Computed values

CdSiN2 [Pna2_1] by r2SCAN+rVV10 => bulk modulus 194 GPa
zirconium tantalum carbide ZrTaC2 [R-3m] by DFT-LDA => bulk modulus 302 GPa
LaV3O9 [P21/m] by r2SCAN meta-GGA => bulk modulus 74 GPa
Rh-In-Sn compound RhInSn [Fmmm] by r2SCAN meta-GGA => bulk modulus 109 GPa
nickel boride Ni7B3 [P6_3mc] by r2SCAN meta-GGA => bulk modulus 244 GPa
YO [P4/nmm] by r2SCAN+rVV10 => bulk modulus 64 GPa
cobalt nickel silicide CoNiSi2 [P2_1] by r2SCAN meta-GGA => bulk modulus 230 GPa
Zr-W-Zn compound ZrW3Zn [P4/nmm] by r2SCAN meta-GGA => bulk modulus 186 GPa
Sr3MgHfSi3O12 [Ia-3] by r2SCAN meta-GGA => bulk modulus 138 GPa
AuIn [Fm-3m] by r2SCAN meta-GGA => bulk modulus 75 GPa
cadmium zinc chloride CdZn2Cl5 [C2/m] by r2SCAN+rVV10 => bulk modulus 20 GPa
TlBiGe2O6 [P-1] by r2SCAN meta-GGA => bulk modulus 36 GPa
Pd-Hg compound Pd3Hg [P6_3/mmc] by r2SCAN meta-GGA => bulk modulus 155 GPa
CeZr6Sn16TcO48 [P-31m] by r2SCAN meta-GGA => bulk modulus 197 GPa
yttrium palladium oxide YPd6O8 [Fm-3m] by r2SCAN meta-GGA => bulk modulus 157 GPa
Pt-Cu-Zn compound PtCuZn2 [I4/mmm] by r2SCAN+rVV10 => bulk modulus 172 GPa
Al2W3N6 [P63/mcm] by r2SCAN meta-GGA => bulk modulus 301 GPa
terbium selenide Tb2Se3 [Fddd] by r2SCAN meta-GGA => bulk modulus 45 GPa
Cs11La13N2Se18S5 [Pm] by r2SCAN meta-GGA => bulk modulus 32 GPa
lead iridium oxide PbIr2O6 [P-31m] by r2SCAN meta-GGA => bulk modulus 95 GPa
thallium terbium sulfide TlTbS2 [R-3m] by r2SCAN+rVV10 => bulk modulus 53 GPa
Sr2MgAlB3O9 [P6_3/m] by r2SCAN meta-GGA => bulk modulus 136 GPa
barium niobium vanadium oxide Ba3Nb2VO9 [P-3m1] by r2SCAN meta-GGA => bulk modulus 148 GPa
Co2SbAs [P-6m2] by r2SCAN+rVV10 => bulk modulus 163 GPa
Nd-Pt-Be compound NdPt3Be2 [Cmmm] by r2SCAN meta-GGA => bulk modulus 160 GPa
cesium yttrium tin selenide CsY4SnSe4 [R-3m] by r2SCAN meta-GGA => bulk modulus 51 GPa
AlHfSbO6 [P4_2nm] by r2SCAN meta-GGA => bulk modulus 221 GPa
cubic spinel Zn2SiO4 by r2SCAN meta-GGA => bulk modulus 211 GPa
InSb3O6(PO4)2 [R-3m] by r2SCAN+rVV10 => bulk modulus 142 GPa
Sc3Ta2S10 [C2/m] by r2SCAN+D4 => bulk modulus 36 GPa
indium aluminum oxide In4Al2O9 [Cmcm] by r2SCAN meta-GGA => bulk modulus 192 GPa
strontium zirconium titanium oxide Sr2ZrTiO6 [P2_1/c] by r2SCAN meta-GGA => bulk modulus 172 GPa